crystal  theory  remark  result
gas-phase reaction SeMe(CF3) → SeMe + CF3  r2SCAN-D4//PBE0-D3(BJ)  -  BDE at 298 K 254.7 kJ/mol
gas-phase reaction AlMe(NMe2)2 → Al(NMe2)2 + Me  CCSD(T)//PBE0-D3(BJ)  not checked against measurements  BDE at 298 K 350.4 kJ/mol
gas-phase reaction InH2(iBu) → InH2 + iBu  ωB97M(2)//PBE0-D3(BJ)  not checked against measurements  BDE at 298 K 260.8 kJ/mol
the gas-phase reaction CdEt2 → CdEt + Et  PBE0-D3(BJ)  the same calculation in ωB97M-V missed its lab check  BDE at 298 K 214.9 kJ/mol; reaction entropy at a temperature of 298 K and a pressure of 1 bar 180 J/(mol K)